According to r2SCAN, B6 Nb1 Zr2 (space group P6/mmm, hexagonal) has a bare Drude plasma energy of 6.56 eV, a first (lowest) plasmon energy of 21.39 eV, a solar-weighted absorptance of an optically thick sample of 40 %, a T_lum (film thickness 10 nm) of 29 %, a width of the hyperbolic region of 0.00 eV and an average interband contribution to Im(ε) in the 800–2500 nm range of 22.
According to r2SCAN, Hf2 Nb1 Zn1 (space group P4/mmm, tetragonal) has a bare Drude plasma energy of 5.09 eV, a lowest principal unscreened plasma frequency of 3.64 eV, a first (lowest) plasmon energy of 18.13 eV, a solar-weighted absorptance of an optically thick sample of 40 %, a T_lum (film thickness 10 nm) of 29 % and a width of the hyperbolic region of 0.00 eV.
At the r2SCAN level, La2C3 (space group I-43d) shows a bare Drude plasma energy of 1.40 eV, a first (lowest) plasmon energy of 12.84 eV, a plasmonic figure of merit −ε′/ε″ at 633 nm of 0.43, a solar-weighted absorptance of an optically thick sample of 47 %, a T_lum (film thickness 10 nm) of 52 % and an average interband contribution to Im(ε) in the 800–2500 nm range of 38.
According to r2SCAN, Mg1 Pd2 (space group I4/mmm, tetragonal) has a bare Drude plasma energy of 6.70 eV, a plasmonic figure of merit −ε′/ε″ at 633 nm of 0.49, a solar-weighted absorptance of an optically thick sample of 35 %, a T_lum (film thickness 10 nm) of 35 %, a width of the hyperbolic region of 0.00 eV and an average interband contribution to Im(ε) in the 800–2500 nm range of 12.
At the r2SCAN level, Po1 Ti1 (space group P6_3/mmc, hexagonal) shows a bare Drude plasma energy of 1.61 eV, a first (lowest) plasmon energy of 16.45 eV, a solar-weighted absorptance of an optically thick sample of 64 %, a T_lum (film thickness 10 nm) of 47 % and an average interband contribution to Im(ε) in the 800–2500 nm range of 14.
At the r2SCAN level, Cu7Se2S2 (space group Cmmm) shows a bare Drude plasma energy of 2.72 eV, a lowest principal unscreened plasma frequency of 2.18 eV, a first (lowest) plasmon energy of 17.58 eV, a solar-weighted absorptance of an optically thick sample of 69 %, a T_lum (film thickness 10 nm) of 54 % and a width of the hyperbolic region of 0.00 eV.
At the r2SCAN+rVV10 level, Ag1 Au2 Si1 Te4 (space group I-42m, tetragonal) shows a bare Drude plasma energy of 2.88 eV, a lowest principal unscreened plasma frequency of 2.74 eV, a first (lowest) plasmon energy of 13.00 eV, a solar-weighted absorptance of an optically thick sample of 66 %, a T_lum (film thickness 10 nm) of 54 % and a width of the hyperbolic region of 0.00 eV.
According to r2SCAN, Mg2 Ni1 Rh1 (space group P4/mmm, tetragonal) has a bare Drude plasma energy of 5.21 eV, a lowest principal unscreened plasma frequency of 4.81 eV, a first (lowest) plasmon energy of 14.99 eV, a plasmonic figure of merit −ε′/ε″ at 633 nm of 0.57, a solar-weighted absorptance of an optically thick sample of 35 % and a T_lum (film thickness 10 nm) of 32 %.
At the r2SCAN level, ZrCuZn2 (space group F-43m) shows a bare Drude plasma energy of 5.35 eV, a first (lowest) plasmon energy of 14.34 eV, an interband absorption edge of 0.63 eV, a plasmonic figure of merit −ε′/ε″ at 633 nm of 0.00, a solar-weighted absorptance of an optically thick sample of 49 % and a T_lum (film thickness 10 nm) of 31 %.
According to r2SCAN, Ni1 Sr4 (space group Pm-3m, cubic) has a bare Drude plasma energy of 3.01 eV, a first (lowest) plasmon energy of 5.35 eV, a plasmonic figure of merit −ε′/ε″ at 633 nm of 0.86, a solar-weighted absorptance of an optically thick sample of 37 %, a T_lum (film thickness 10 nm) of 48 % and an average interband contribution to Im(ε) in the 800–2500 nm range of 27.
At the r2SCAN level, Cu4 Mg1 Nd1 (space group F-43m, cubic) shows a bare Drude plasma energy of 4.39 eV, a first (lowest) plasmon energy of 12.47 eV, a plasmonic figure of merit −ε′/ε″ at 633 nm of 0.57, a solar-weighted absorptance of an optically thick sample of 36 %, a T_lum (film thickness 10 nm) of 29 % and an average interband contribution to Im(ε) in the 800–2500 nm range of 49.
At the r2SCAN level, B2 Ca1 Rh1 Ru1 (space group I-4m2, tetragonal) shows a bare Drude plasma energy of 4.11 eV, a lowest principal unscreened plasma frequency of 2.79 eV, a first (lowest) plasmon energy of 14.48 eV, a solar-weighted absorptance of an optically thick sample of 61 %, a T_lum (film thickness 10 nm) of 35 % and a width of the hyperbolic region of 0.00 eV.